Simulation summary

According to DFT (r2SCAN), Sr2HfSe4 (I4/mmm, no. 139) has a calculated band gap of 0.6 eV.